DFT results

Within DFT (PBEsol), a neutral carbon vacancy in C1 Ge1 Si1 Sn1 (space group P63mc) (32-atom supercell, elemental reference states) is found to have an E_form of -0.29 eV.
Within PET-MAD-S 1.6 (machine-learned potential), BaSrSi2N4 (space group Cmc21) is found to have a cell volume per atom of 14.5 Å3/atom.